DFT results

RbVBr3 (P63/mmc) by r2SCAN+U -> ρ 4.05 g cm⁻³, ΔE vs. competing phases -34 meV per atom
CdSb2Sr (P2_1/m, No. 11) by r2SCAN+rVV10 -> ρ 6.22 g cm⁻³, ΔE vs. competing phases 5 meV per atom, cohesive energy 2.92 eV atom⁻¹, total density of states (TDOS) at EF 0.03 per eV per atom
BrClZn (Pmm2, No. 25) by r2SCAN+rVV10 -> ρ 3.85 g cm⁻³, ΔE vs. competing phases 8 meV per atom, cohesive energy 2.70 eV atom⁻¹
PbIn6I10 (P-31c) by r2SCAN+rVV10 -> ρ 5.66 g cm⁻³, ΔE vs. competing phases 86 meV per atom, cohesive energy 2.47 eV atom⁻¹